[PBEsol+DMFT] HfFe5B2 in Immm, neutral Fe vacancy (10-fold site), 24-atom cell: largest lasting moment of a d shell in the paramagnet = 1.134 μB, largest instantaneous moment of a d shell = 2.012 μB